Simulation summary

Within r²SCAN, 197Au Mössbauer spectroscopy of BaAu2Zn (R-3m, rhombohedral) is found to have a quadrupole splitting ΔEQ of Au of 2.45 mm/s, a Vzz at the Au nucleus of 23.1 ×10²¹ V/m² and a ηQ(Au) of 0.00.

Within r²SCAN, NbRh6Ir2 (C2/m, monoclinic) is found to have a Vzz at the Ir nucleus of -2.49 ×10²¹ V/m² and a ηQ(Ir) of 0.28.

Within r²SCAN, SrAuSn3 (Cmmm) is found to have a Vzz at the Au nucleus of -8.07 ×10²¹ V/m² and a ηQ(Au) of 0.22.

The bromine self-interstitial in ordered MgBr0.5Cl1.5 (R-3m, rhombohedral) (in the growth limit that most favours this defect) was studied in r2SCAN+rVV10 with HSE06 band edges, where its E_form at the VBM (q = -1) equals 6.48 eV.